Computed values

Within r2SCAN+rVV10, In$_{4}$AlAs$_{5}$ (I$\bar{4}$m2) (remark: doubtful: it includes the strain energy of another functional's geometry) is found to have an E$_{form}$ of -0.4 eV/atom.

Sn₄SSeTe₂ (Pmm2, orthorhombic) was studied in r²SCAN, where its E$_{form}$ equals -0.3 eV/atom.

ZrHfSn (P4/nmm) was studied in HSE (remark: doubtful: it includes the strain energy of another functional's geometry), where its E$_{form}$ equals -0.5 eV/atom.

Within GGA-PBEsol, CaHg2Zn2S5 (R3m) is found to have an E$_{form}$ of -0.7 eV/atom.

Y6As2PSb3 (C2/m) was studied in MACE-MPA-0 (machine-learned potential), where its E$_{form}$ equals -1.4 eV/atom.

Within DFT-LDA, TaNb$_{3}$AsN$_{3}$ (Pmm2) (remark: doubtful: it includes the strain energy of another functional's geometry) is found to have an E$_{form}$ of -1.1 eV/atom.

Ni$_{3}$PdIn$_{8}$ (Pm$\bar{3}$m) was studied in HSE, where its E$_{form}$ equals -0.3 eV/atom.

Pb5SSe3Te (R3m) was studied in N12 (remark: doubtful: it includes the strain energy of another functional's geometry), where its E$_{form}$ equals -0.4 eV/atom.

Within r²SCAN, ZnGa2O4 (Imma) is found to have an E$_{form}$ of -2.0 eV/atom.

Within PET-OMAD-S+D3(BJ) (machine-learned potential), Ga2 Mg1 N4 Pb1 (I4̄2m) is found to have an E$_{form}$ of -0.3 eV/atom.

SrCdSbH (P3m1) was studied in MACE-MPA-0 (machine-learned potential), where its E$_{form}$ equals -0.6 eV/atom.

Ga3Al2N3Sb2 (R3m) was studied in HSE, where its E$_{form}$ equals -0.3 eV/atom.

Within LAK, SnSi$_{5}$ (Imm2) (remark: doubtful: it includes the strain energy of another functional's geometry) is found to have an E$_{form}$ of 0.1 eV/atom.

Within DFT-LDA, HfTa$_{2}$W$_{3}$ (Cmm2) is found to have an E$_{form}$ of 0.0 eV/atom.

Within GGA-PBEsol, Ag1 Cu1 K2 Te2 (P6̄m2) is found to have an E$_{form}$ of -0.6 eV/atom.

ZnCoB (P4/nmm) was studied in GGA-PBEsol, where its E$_{form}$ equals -0.1 eV/atom.

Within PET-OMat-S (machine-learned potential), SrAl$_{2}$Te$_{4}$ (Cccm) is found to have an E$_{form}$ of -0.9 eV/atom.

PbAg$_{2}$SiS$_{3}$Se (P1) was studied in r2SCAN+SOC, where its E$_{form}$ equals -0.5 eV/atom.

Within DFT-LDA, YNbO$_{4}$ (I4$_{1}$/amd) is found to have an E$_{form}$ of -3.5 eV/atom.

Cs$_{3}$KAu$_{2}$As$_{2}$ (Pm) was studied in PBEsol+D3(BJ), where its E$_{form}$ equals -0.5 eV/atom.

MgGeP$_{2}$ (I$\bar{4}$2d) was studied in PBEsol+D3(BJ), where its E$_{form}$ equals -0.3 eV/atom.

MgZr$_{2}$Sn (I4/mmm) was studied in DFT-LDA, where its E$_{form}$ equals -0.4 eV/atom.

Within r²SCAN, InAlB2Sb3P (Pmm2) is found to have an E$_{form}$ of 0.2 eV/atom.

Within LAK, ScPdSi (P6$_{3}$/mmc) is found to have an E$_{form}$ of -0.8 eV/atom.